Compound & Space group & observed & Theory & Result \\
\hline
CoAs2O4 & P4_2/m, No. 84 & - & r2SCAN+U & stiffness matrix element C16 0.2 GPa \\
spinel nickel germanate & - & Curie-Weiss temperature 0 K & r2SCAN+U & Curie–Weiss temperature 7.2 K \\
Ba3PoO6 & P2_1/c, No. 14 & - & r2SCAN & principal component of the electric field gradient at the polonium site -2.62 ×10²¹ V/m²; Po-site field-gradient asymmetry parameter 0.92 \\
CoMn2SiO4 & Cm, No. 8 & - & HSE06 & magnitude of the largest Mn magnetic moment within atomic spheres 4.04 μ_B; magnitude of the largest Co magnetic moment within atomic spheres 1.81 μ_B \\
nickel indium gallium oxide (NiInGaO4) & Imma, No. 74 & - & r2SCAN+U & electron density-of-states effective mass 0.26 m₀; electron effective density of states (Nc) at 300 K 3.3e+18 per cm³; energy of the next same-spin conduction band above the lowest conduction band 1.72 eV; effective mass (holes) 2.1 m₀; valence band DOS mass 5.1 m₀; effective density of states at the valence band edge at 300 K 2.9e+20 per cm³ \\
NbRuRhPt intermetallic & Pmmm, No. 47 & - & r2SCAN & calculated band gap with SOC 0.00 eV \\
MnPtTeO6 & P-31c, No. 163 & - & r2SCAN+U & energy separation to the next valence band of the same spin 0.00 eV \\
Na4MgSi2Te6 & C2, No. 5 & - & r2SCAN + SOC & spin splitting of the valence band 25 meV; linear-in-k valence-band spin-splitting parameter 0.39 eV Å; spin-orbit-induced spin splitting in the conduction band 24 meV \\
calcium magnesium iron hydride (CaMg2FeH8) & P-3m1, No. 164 & - & r2SCAN & hull distance 6 meV per atom; cohesive energy per atom 2.82 eV per atom; density ρ 2.42 g/cm³ \\
scandium niobium carbide (Sc5NbC4) & C2/m, No. 12 & - & r2SCAN & abs. cross section per particle volume (small sphere in water, 400–700 nm) 20 μm²/μm³; abs. cross section per particle volume (small sphere in water, 700–1350 nm) 5.9 μm²/μm³ \\
lanthanum copper germanide (La2CuGe6) & Amm2, No. 38 & - & r2SCAN & N_5d(E_F) of La in states/(eV·La atom) 0.34; N_4f(E_F) of La in states/(eV·La atom) 0.069; N_3d(E_F) of Cu in states/(eV·Cu atom) 0.080; N_4s(E_F) of Ge in states/(eV·Ge atom) 0.025; N_4p(E_F) of Ge in states/(eV·Ge atom) 0.22 \\
ThCu2 intermetallic & P6/mmm, No. 191 & - & r2SCAN & reflectance at a wavelength of 450 nm 42 %; reflectance at a wavelength of 550 nm 72 %; reflectance at a wavelength of 633 nm 73 %; reflectance at a wavelength of 650 nm 74 % \\